Simulation summary

Formula & Symmetry & Method & Result \\
\hline
monoclinic ordered GeBr$_{1.5}$Cl$_{0.5}$ & P2$_1$, #4 & optB86b-vdW & formation energy per atom -0.65 eV per atom \\
monoclinic Y$_8$C$_3$I$_9$ & C2/m, #12 & r2SCAN+rVV10 & cell volume per atom 28.7 Å³ per atom \\